compound	symmetry	system	functional	remark	result	expt.
cubic LuCu7O12	Im-3	-	MACE-MPA-0 (machine-learned potential)	-	V/N 9.8 Å3/atom	-
Hf2Ti2SnS10	C2/m	-	PET-MAD-S 1.6+D3(BJ) (machine-learned potential)	-	V/N 21.2 Å3/atom	-
hexagonal BaNi2Ga	P63/mmc	-	PET-OMat-S (machine-learned potential)	-	V/N 21.3 Å3/atom	-
tetragonal GdScSi	I4/mmm	-	PBEsol+SOC	-	magnetic moment per atom 2.60 μB/atom	-
orthorhombic CuAgC4N6	Amm2	-	GAM	-	computed direct gap Eg,dir 2.568 eV	-
tetragonal KLaSn2O6	P4/mmm	+2.4% [100] uniaxial strain, lateral dimensions fixed	PBEsol	-	effective mass of electrons 0.19 m₀	-
trigonal BaHfN2O8	P-3m1	-	HSE06	-	onset energy of strong light absorption (abs. coeff. 10/μm) 6.320 eV; spectral reflectance at 589 nm 7.449 %; 589 nm refractive index 1.751; Im(ñ) at 589 nm 0.000; 193 nm refractive index 2.180; Im(ñ) at 193 nm 0.196	-
monoclinic Sn3Ge2Si7	Cm	-	LDA	-	computed VBM–CBM gap 0.00 eV	-
C6H2Br2N2O	P212121	at 3 GPa	r²SCAN+D3(BJ)	-	effective mass of electrons 3.21 m₀	-
cubic Ta3Pd	Pm-3n	-	r2SCAN	-	compression modulus 219 GPa	-
orthorhombic Li12As2BiP	Imm2	ε_[010] = -3.6%, uniaxial	PBEsol+D3(BJ)	doubtful	hole effective mass mh* harmonically averaged over directions 0.416 m₀	-
Co5Al7	Amm2	-	GAM	-	magnetic moment per atom 0.31 μB/atom	-
trigonal Ca3PbSn2O9	P-3m1	-	PBEsol	-	enthalpy of formation -1.98 eV per atom	-
β-MoSi2	P6222	-1.5% uniaxial strain along [11-20]	r2SCAN	-	onset energy of strong light absorption (abs. coeff. 10/μm) 1.362 eV; spectral reflectance at 589 nm 55.30 %; 589 nm refractive index 5.587; Im(ñ) at 589 nm 2.570; 193 nm refractive index 2.537; Im(ñ) at 193 nm 3.649	unstrained MoSi2 (C11b, I4/mmm): refractive index 4.744 (single crystal, at 619.9 nm, in the basal plane, ellipsometry)
tetragonal In5SiS4	I4/m	-	PBEsol	-	enthalpy of formation -0.38 eV per atom	-
Cr2GaC MAX phase	-	ε_[0001] = +2%, uniaxial	PET-OMat-S (machine-learned potential)	-	V/N 11.3 Å3/atom	-